Simulation summary

CaCd2ZnTe4 [R3m]
functional: GGA-PBEsol
energy of formation: -0.58 eV per atom